DFT results

1. monoclinic Cu2ZnGeS2Te2 in C2: HLE17 mean electron effective mass 0.14 electron masses
2. triclinic C16H2Br2F10N4 in P-1, at 6 GPa: r²SCAN+D3(BJ) mean electron effective mass 3.01 electron masses
3. KNbO3 in P4mm, +1.8% shear strain between [110] and [001]: TPSS (remark: doubtful: the cells may differ in a second way, such as a distortion that only some of them made, so their differences needn't come from the stated change) mean electron effective mass 0.52 electron masses
4. Cd3Mg3S2Se4 in P3m1, -1% uniaxial strain along [11-20]: HSE06 mean electron effective mass 0.19 electron masses
5. tetragonal Pb2SnTiO6 in P4/mmm: PBEsol (remark: doubtful) mean electron effective mass 0.71 electron masses
6. rhombohedral Ga4AlP5 in R3m, (0001)-plane biaxial strain: +0.8%: PBEsol mean electron effective mass 0.38 electron masses
7. triclinic C14H4S12 in P-1, (010)-plane biaxial strain: +1.2%: r²SCAN+D3(BJ)-ATM mean electron effective mass 2.62 electron masses
8. orthorhombic Ba2ZnS3 in Pnma: PBEsol mean electron effective mass 0.55 electron masses
9. C2H6Zn in P21/c: rVV10 mean electron effective mass 1.08 electron masses
10. Li10GeP2S12 in P42mc: PBEsol mean electron effective mass 0.45 electron masses
11. rhombohedral C4Cl3CoO4Si in R3, under uniaxial strain of -0.75% in the [11-20] direction: r²SCAN+D3(BJ) mean electron effective mass 6.57 electron masses
12. monoclinic Ca4SbBr5 in C2/m, under uniaxial strain of +3% in the [010] direction, other dimensions fixed: HISS mean electron effective mass 0.50 electron masses
13. tetragonal KAu2P in I-42d: vdW-DF-C09 mean electron effective mass 0.16 electron masses
14. monoclinic Se2S in P21, (001)-plane biaxial strain: -3.6%: MN15-L (remark: doubtful) mean electron effective mass 0.62 electron masses
15. trigonal In3Al3P2As4 in P3m1, (0001)-plane biaxial strain: -1.5%: r2SCAN (remark: doubtful) mean electron effective mass 0.34 electron masses
16. ZnMn2TiO6 in R3, -0.75% biaxial strain in the (0001) plane: r2SCAN mean electron effective mass 2.12 electron masses